Calculated properties

Within GAM, Cd4Mg2SeTe5 [P3m1, trigonal] is found to have a formation energy per atom of -0.44 eV/atom.